First-principles data

With PET-OMat-S+D3(BJ) (machine-learned potential), we obtain for the point defect V_{As}× (site 4 of 4) in monoclinic Al₃Ga₄As₇ [C2, no. 5] (56-atom simulation cell, with respect to the elemental phases) an E_f of 3.34 eV.